## F at the coincidence interface of Mo(110) with N-terminated wurtzite AlN(000-1), most stable site, one solute atom per 0.84 nm², matched at 6:5 surface cells, rotated by 19.5°, AlN strained by 1.4% and -0.6%
r²SCAN results
remark: an idealized interface, with no sites tried inside the AlN
solute-to-nearest-Mo distance for the F solute: 2.19 Å
solute-to-nearest-N distance for the F solute: 2.48 Å
solute-to-nearest-Al distance for the F solute: 2.64 Å
F solute charge from Bader analysis: -0.79 e
V_Vor(F solute): 14.1 Å³